DFT results

SiN(CH3)2* on CsCl-structured RuSi(110), Ru/Si-terminated, precovered with 6.2 C nm⁻², surface cell area 0.97 nm² / optB88-vdW//rev-vdW-DF2 (remark: the same calculation in rev-vdW-DF2 missed its lab check on clean surfaces; the surface itself rearranges; the layer rearranges into a higher form than its reference, and a lower one may exist; an adsorbed state may be short-lived; may include a further rebuilding of the surface) / ΔE_form (ref. CH4(g), NH3(g), SiH4(g), H2(g)) 1.25 eV / change in adsorption energy relative to the clean surface (positive = weaker binding) 0.83 eV
Si substituting for C near the SiO2/4H-SiC interfaces on the (0001) and (000-1) faces, model 3, 3.8 Å into the 4H-SiC from interface 1, the Si face, (0001), of 4H-SiC against SiO2, at a site bonded to 4 Si, Fermi level at the VBM of 4H-SiC, against Si and graphite / r2SCAN meta-GGA (remark: one site in one model; not checked against measurements) / ΔEf, charge state +1 3.91 eV / ΔEf, charge state 0 3.95 eV
Al on In's site near the interface of amorphous Al2O3 on amorphous In3GaZn2O8, 0.1 Å into the amorphous Al2O3 from interface 1, at a site bonded to 5 O, Fermi level at the VBM of amorphous In3GaZn2O8, against fcc Al and tetragonal In / HSE06 hybrid DFT (remark: one site in one model; a hybrid's energy for a metal is a doubtful reference; not checked against measurements) / ΔEf, charge state +2 -5.59 eV / ΔEf, charge state +1 -4.33 eV / ΔEf, charge state 0 -3.55 eV
OC(O)CFO on the (100) surface of iridium / rev-vdW-DF2 (remark: this method missed its lab check) / ΔE_form (ref. H2O(g), CH4(g), HF(g), H2(g)) 3.75 eV
Mo(C6H6) adsorbed on Mo(110) with an O precoverage of 11.4 nm⁻², surface cell area 1.75 nm² / rev-vdW-DF2 (remark: this method missed its lab check on clean surfaces; the layer rearranges into a higher form than its reference, and a lower one may exist; the layer has a lower arrangement that the search missed) / formation energy with Mo(s), CH4(g) and H2(g) as reference states 6.08 eV
CH2CC* on Al/Cu-terminated θ-CuAl2(101) / optB88-vdW//rev-vdW-DF2 (remark: the same calculation in rev-vdW-DF2 missed its lab check) / formation energy w.r.t. CH4(g) + H2(g) 4.17 eV
Al-terminated RuAl(100) with 13.0 H per nm² preadsorbed plus a further adsorbed H atom, surface cell area 1.07 nm² / RPBE//rev-vdW-DF2 (remark: the same calculation in rev-vdW-DF2 missed its lab check on clean surfaces) / energy of formation from H2(g) -0.23 eV / change in adsorption energy relative to the clean surface (positive = weaker binding) -0.06 eV